Calculated properties

At the r²SCAN level, Ba2AlGe2 [Ibam] shows a volume of 32.2 Å³/atom. According to r2SCAN+rVV10, monoclinic Rb2K3BaBr6 [C2/m, #12] has a resistivity times mean free path along worst axis of 139 ×10⁻¹⁶ Ω m². According to r²SCAN, stillwellite-type barium borophosphate has a field gradient Vzz (Ba) of -11.2 ×10²¹ V/m², a field gradient's asymmetry (Ba) of 0.10, a quadrupole coupling size (Ba) of 64.0 MHz, a highest NQR line (Ba) of 32.0 MHz, a field gradient Vzz (B) of -0.85 ×10²¹ V/m² and a field gradient's asymmetry (B) of 0.73. According to r²SCAN, tetragonal PdPt2Cu5 [I4/mmm, #139] has a nearest neighbours (Cu–Cu) of 2.56 Å, a nearest neighbours (Pd–Cu) of 2.56 Å and a nearest neighbours (Pt–Cu) of 2.56 Å. According to r²SCAN, monoclinic Hf8FeZn2 [C2/m, #12] has a mean Bader charge (Hf) of 0.53 e, a mean Bader charge (Fe) of -1.56 e and a mean Bader charge (Zn) of -1.34 e. According to r²SCAN, monoclinic Pt2Ag5Au5 [C2/m, #12] has a mean Bader basin volume (Pt) of 18.5 Å³, a mean Bader basin volume (Ag) of 15.2 Å³ and a mean Bader basin volume (Au) of 18.1 Å³. At the r2SCAN+U level, monoclinic CaV2O4 [P21/m, #11] shows an electrons per atom (filled shells, V 3d) of 3.2, a band centre from the valence band top (filled shells, V 3d) of -2.52 eV, an electrons per atom (filled shells, O 2p) of 5.1 and a band centre from the valence band top (filled shells, O 2p) of -4.31 eV. At the r²SCAN level, the 119Sn Mössbauer spectrum of orthorhombic BaPdSn4 [Cmcm, #63] shows a mean isomer shift against CaSnO3 or SnO2 of 2.44 mm/s. At the HSE level, antiperovskite Fe3SnC shows a calculated band gap of 0.00 eV. At the r2SCAN+rVV10 level, Cs3In2P3 [P21/m] shows a mean Bader basin volume (Cs) of 38.1 Å³, a mean Bader basin volume (In) of 20.9 Å³ and a mean Bader basin volume (P) of 35.9 Å³. At the r²SCAN level, YHfNi2Al4 [Amm2] shows a field gradient Vzz (Y) of 5.37 ×10²¹ V/m², a field gradient's asymmetry (Y) of 0.97, a field gradient Vzz (Hf) of -18.0 ×10²¹ V/m², a field gradient's asymmetry (Hf) of 0.35, a quadrupole coupling size (Hf) of 1469 MHz and a highest NQR line (Hf) of 311 MHz. At the r2SCAN+rVV10 level, monoclinic Cs2LaInCl6 [P21/c, #14] shows a mean Bader charge (Cs) of 0.88 e, a mean Bader charge (La) of 2.10 e, a mean Bader charge (In) of 0.81 e and a mean Bader charge (Cl) of -0.78 e. According to r²SCAN, trigonal LaScNi2Ga2 [P-3m1, #164] has a width of hyperbolic range of 0.00 eV and a mean interband ε2 from 800 to 2500 nm of 36. At the r²SCAN level, monoclinic MgIn3Ga2 [C2/m, #12] shows a mean Bader charge (Mg) of 1.51 e, a mean Bader charge (In) of -0.11 e and a mean Bader charge (Ga) of -0.59 e. According to r²SCAN, orthorhombic Fe6NiGa2 [Immm, #71] has a magnetisation of 1.76 T and a spin polarisation at Fermi level of -47 %. At the r²SCAN level, triclinic Ca3C3Se [P1, #1] shows a hole mass (at 10° from a) of 0.47 m_e, a hole mass (at 9° from c) of 1.1 m_e and a hole mass (at 7° from the normal to the ac plane) of 2.0 m_e.